With hybrid DFT (HSE06), we obtain for GaPd2SrP in I4mm a bulk modulus K of 89 GPa. With DFT-PBEsol, we obtain for SnCuNb2 in P4/mmm a formation energy from the elements of -0.10 eV/atom.